ScGd3O(110) (Pm-3m), terminated by a half layer of GdScO, with 2 Gd beneath / r2SCAN / surface energy per unit area 1.14 J/m²
TmBe13 (Fm-3c), (110) surface, ending in half a plane of TmBe over Be / r2SCAN / surface energy per unit area 2.59 J/m²
L12 Pd3Ti(100), terminated by a half layer of Pd, with TiPd beneath / r2SCAN / surface energy per unit area 2.09 J/m²
TiPbO3(100) (P2/c), terminated by a half layer of Pb, with O beneath / r2SCAN / surface energy per unit area 0.59 J/m²
Ti5Ge4(001) (Pnma), terminated by a half layer of Ti, with 2 Ge, Ge, Ge, 2 Ti, 2 Ti, 2 Ti, 2 Ti, Ge, Ge, 2 Ge, 2 Ti and 2 Ge beneath / r2SCAN / surface energy per unit area 1.95 J/m²
ZrSe2S(001) (P21/m), terminated by 2 Se, with Zr beneath / r2SCAN+rVV10 / surface energy per unit area 0.18 J/m²
Al3CuY3(20-1) (C2/m), Y-terminated, with Y and Y beneath / r2SCAN / surface energy per unit area 0.89 J/m²
TiGe2 (Cmcm), (131) surface, ending in TiGe over 2 Ge / r2SCAN / surface energy per unit area 1.11 J/m²
MoNdBa2O6(010) (P-1), terminated by a half layer of Nd, with BaO2 beneath / r2SCAN+U (remark: The ionisation energy lies outside the usual range, so it may be wrong) / surface energy per unit area 1.21 J/m²
TiSe3(001) (P21/m), terminated by 2 Se, with Ti beneath / r2SCAN+rVV10 / surface energy per unit area 0.18 J/m²
Sr6CaSnB6O18(11-20) (R-3), O-terminated, with a half layer of Sr and Sr beneath / r2SCAN / surface energy per unit area 0.98 J/m²
murchisite (Cr5S6) (P-31c), (2-1-14) surface, ending in 3 S over 5 Cr / r2SCAN / surface energy per unit area 0.66 J/m²